- baddeleyite (ZrO2), complex formed by a N atom occupying an O lattice site and an Al atom occupying a Zr lattice site (N_O–Al_Zr), charge state +2, at the O site coordinated by 3 Zr at 2.05–2.16 Å: r2SCAN meta-GGA Bader charge on a single Zr atom at 3.4 Å from the defect centre 2.64 e, Bader charge on a single O atom at 3.5 Å from the defect centre -1.38 e, ⟨q_Bader⟩ over 2 Zr atoms at 3.7 Å from the defect centre 2.67 e, Bader charge on a single O atom at 4.2 Å from the defect centre -1.31 e, Bader charge on a single O atom at 5.4 Å from the defect centre -1.33 e